dissociative electron attachment to gas-phase BO(OH) forming OH⁻ and BO / PBE0-D3(BJ)//ωB97X-D3(BJ) (remark: not checked against measurements) / thermodynamic threshold energy at 0 K: 4.47 eV
gas-phase dissociative ionization e⁻ + Ti(C5Me5) → Ti⁺ + C5Me5 + 2 e⁻ / B2GP-PLYP-D3(BJ)//ωB97X-D3(BJ) (remark: not checked against measurements; a ground state's spin is unsure) / thermodynamic threshold energy at 0 K: 10.13 eV